Computed values

Calculations on graphene-supported Mo_3 cluster (best structure from the search, no reaction with the substrate) with DFT-PBEsol (remark: the same calculation in r2SCAN+rVV10 missed its lab check; the program warned about an electronic state) yield an energy required to detach a single atom from the cluster onto the bare surface as an isolated adatom of 4.20 eV.
Calculations on Mo_5 on TiN(111) whose next N layer is fully replaced by F (best structure from the search, no reaction with the substrate) with r2SCAN+rVV10 (remark: this method missed its lab check; a larger cell may hold a lower, longer shape; rests on an intact structure that is metastable against reacting with the surface; an idealized termination) yield an energy required to detach a single atom from the cluster onto the bare surface as an isolated adatom of 3.60 eV.
With RPBE, we obtain for 5-atom Ir cluster on the Ir(111) surface (best structure from the search, no reaction with the substrate) (remark: the same calculation in r2SCAN+rVV10 missed its lab check; a larger cell may hold a lower, longer shape) an energy required to detach a single atom from the cluster onto the bare surface as an isolated adatom of 1.36 eV.
Calculations on a 4-atom Ru cluster on the bare TiC(100) surface (best structure from the search, no reaction with the substrate) with DFT-PBEsol (remark: the same calculation in r2SCAN+rVV10 missed its lab check; a much lower form may have been missed; rests on an intact structure that is metastable against reacting with the surface) yield an energy required to detach a single atom from the cluster onto the bare surface as an isolated adatom of 2.61 eV.
With rev-vdW-DF2, we obtain for a 6-atom Al cluster on the bare GaAs(110) surface (best structure from the search, no reaction with the substrate) (remark: the same calculation in r2SCAN+rVV10 missed its lab check; the program warned about an electronic state; the flat form isn't level) an energy required to detach a single atom from the cluster onto the bare surface as an isolated adatom of 0.94 eV.
With r2SCAN+rVV10, we obtain for a 6-atom Pd cluster on α-cristobalite SiO2(101) with 4.9 single silanols per nm² (lowest form found, unreacted with the surface) (remark: this method missed its lab check; may include a change of the surface itself; the program warned about an electronic state) an energy required to detach a single atom from the cluster onto the bare surface as an isolated adatom of 1.53 eV.
Calculations on the Ir cluster of 4 atoms on β-Si₃N₄(101̄0) carrying 4.5 NH₂/nm² and 4.5 NH/nm² (best structure from the search, no reaction with the substrate) with r2SCAN+rVV10 (remark: this method missed its lab check; an atom lies within the surface; may include a change of the surface itself; a lower flat form between the capping groups may have been missed; rests on an intact structure that is metastable against reacting with the surface) yield an energy required to detach a single atom from the cluster onto the bare surface as an isolated adatom of 2.86 eV.
With r2SCAN+rVV10, we obtain for Ir6 cluster on defective freestanding 1L-MoS₂, with 1 of every 16 top-face S atoms missing (best structure from the search, no reaction with the substrate) (remark: this method missed its lab check; each separated part has a vacancy of its own; rests on an intact structure that is metastable against reacting with the surface) an energy required to detach a single atom from the cluster onto the bare surface as an isolated adatom of -0.52 eV.
With r2SCAN+rVV10, we obtain for Co_3 cluster on 1L-MoSe₂ (best structure from the search, no reaction with the substrate) (remark: this method missed its lab check; an atom lies within the surface; rests on an intact structure that is metastable against reacting with the surface) an energy required to detach a single atom from the cluster onto the bare surface as an isolated adatom of 0.65 eV.
Calculations on Sb5 cluster on W(110) (best structure from the search, no reaction with the substrate) with r2SCAN+rVV10 (remark: this method missed its lab check; a larger cell may hold a lower, longer shape) yield an energy required to detach a single atom from the cluster onto the bare surface as an isolated adatom of -0.18 eV.
Calculations on a 4-atom Ta cluster on the bare TaC(100) surface (best structure from the search, no reaction with the substrate) with RPBE (remark: the same calculation in r2SCAN+rVV10 missed its lab check; rests on an intact structure that is metastable against reacting with the surface) yield an energy required to detach a single atom from the cluster onto the bare surface as an isolated adatom of 3.27 eV.
Calculations on a supported Co_3 cluster on θ-TaN(0001) terminated by a complete NH layer at the next N positions (best structure from the search, no reaction with the substrate) with r2SCAN+rVV10 (remark: this method missed its lab check; rests on an intact structure that is metastable against reacting with the surface; the program warned about an electronic state; the slab's magnetism may be an artefact; an idealized termination) yield an energy required to detach a single atom from the cluster onto the bare surface as an isolated adatom of 1.40 eV.